DFT results

Compound, Symmetry, System, Functional, Result
Pb₃Zn₂SeTe₄, "R3m, No. 160", -, HSE06, conduction-band effective mass 0.53 m_e
half-Heusler LiZnAs, F-43m, "+2% uniaxial strain along [110], other dimensions held", PBEsol, energy difference ΔE with respect to the unstrained lattice 1.963 meV per atom; longitudinal stress in uniaxial tension (+) or compression (−) 2.312 GPa